{"compound": "solid Ti2(thd)2(OiPr)6", "system": "P-1 molecular solid, Z(prim) = 1, packing assumed isostructural with the Hf analogue (hypothetical), ordered approximant of a disordered structure", "method": "rev-vdW-DF2", "mean Ti-O bond length [Å]": 1.981, "mean bridged Ti-Ti distance [Å]": 3.251, "shortest intermolecular H-H contact [Å]": 2.18, "shortest intermolecular C-H contact [Å]": 2.96, "shortest intermolecular C-C contact [Å]": 3.62}